When the ordered Ba0.5Ca0.5As (11-20) surface [P-6m2] (14.2-Å-thick slab) is calculated with DFT (r2SCAN) (remark: doubtful: the k-mesh, or the interpolation on it, may be too coarse), the shortest nearest-neighbor distance is 2.534 angstrom.
We ran DFT (r2SCAN) on N5Nb3Ti2 [C2/m] and found that its shortest nearest-neighbor distance is 2.114 angstrom.
When ordered Ga0.6Al0.4P [C2] is calculated with hybrid DFT (HSE06), the shortest nearest-neighbor distance is 2.367 angstrom.
We ran DFT (r2SCAN) on C6Nb2Ta3V [C2/m] and found that its shortest nearest-neighbor distance is 2.175 angstrom.
We ran DFT (r2SCAN) on NiPdSn4 [P21/c] and found that its shortest nearest-neighbor distance is 2.554 angstrom.
When GeO8SrV2 [C2/m] is calculated with hybrid DFT (HSE06), the shortest nearest-neighbor distance is 1.637 angstrom.
When Mo2PtPd6 [C2/m] is calculated with DFT (r2SCAN), the shortest nearest-neighbor distance is 2.608 angstrom.
When HgRbSbSe3 [P21/c] is calculated with hybrid DFT (HSE06), the shortest nearest-neighbor distance is 2.589 angstrom.
When Ca2Cu9Sc [C2/m] is calculated with DFT (r2SCAN), the shortest nearest-neighbor distance is 2.450 angstrom.
We ran DFT (r2SCAN) on Ir2La5Zn5 [C2/m] and found that its shortest nearest-neighbor distance is 2.584 angstrom.
We ran hybrid DFT (HSE06) on O5TiW [Cm] and found that its shortest nearest-neighbor distance is 1.658 angstrom.
When Ba4Ag2O [P21/m] is calculated with DFT (r2SCAN), the shortest nearest-neighbor distance is 2.485 angstrom.
We ran DFT (r2SCAN) on Sc2Ag2SnS6 [C2/m] and found that its shortest nearest-neighbor distance is 2.546 angstrom.
When AgCoCu [C2/m] is calculated with DFT (r2SCAN), the shortest nearest-neighbor distance is 2.444 angstrom.
When ordered Ta0.5Nb0.5Ge2 [C2/m] is calculated with DFT (r2SCAN), the shortest nearest-neighbor distance is 2.764 angstrom.
We ran DFT (r2SCAN) on Sn2SiGe2 [C2/m] and found that its shortest nearest-neighbor distance is 2.598 angstrom.
We ran DFT (r2SCAN) on AgCaSr [C2/m] and found that its shortest nearest-neighbor distance is 2.967 angstrom.
When As2Ga3InP2 [Cm] is calculated with DFT (r2SCAN), the shortest nearest-neighbor distance is 2.355 angstrom.
We ran hybrid DFT (HSE06) on Br4I2K2Te [C2/m] and found that its shortest nearest-neighbor distance is 2.712 angstrom.
We ran hybrid DFT (HSE06) on BaCF [C2/m] and found that its shortest nearest-neighbor distance is 1.250 angstrom.
We ran DFT (r2SCAN) on SSe5Sn5 [C2/m] and found that its shortest nearest-neighbor distance is 2.821 angstrom.
When C2NY6 [C2/m] is calculated with DFT (r2SCAN), the shortest nearest-neighbor distance is 2.429 angstrom.
We ran DFT (r2SCAN) on ScBN2 [C2/m] and found that its shortest nearest-neighbor distance is 1.412 angstrom.
When Al4As3InSb2 [Cm] is calculated with hybrid DFT (HSE06), the shortest nearest-neighbor distance is 2.456 angstrom.
We ran DFT (r2SCAN) on Co2Ga4Zr3 [C2/m] and found that its shortest nearest-neighbor distance is 2.335 angstrom.
We ran DFT (r2SCAN) on Ca3N2 [C2/m] and found that its shortest nearest-neighbor distance is 2.318 angstrom.
We ran DFT (PBEsol) on RbTlCdSe2 [C2/m] and found that its shortest nearest-neighbor distance is 2.655 angstrom.
When SbP5 [P21/m] is calculated with DFT (r2SCAN), the shortest nearest-neighbor distance is 2.181 angstrom.
We ran DFT (r2SCAN) on Au9Ti [C2/m] and found that its shortest nearest-neighbor distance is 2.826 angstrom.
When MgO4Ru [P2/c] is calculated with DFT (r2SCAN), the shortest nearest-neighbor distance is 1.806 angstrom.
We ran DFT (r2SCAN) on WGeAs [C2/m] and found that its shortest nearest-neighbor distance is 2.427 angstrom.
We ran DFT (r2SCAN) on Nb5V [C2/m] and found that its shortest nearest-neighbor distance is 2.775 angstrom.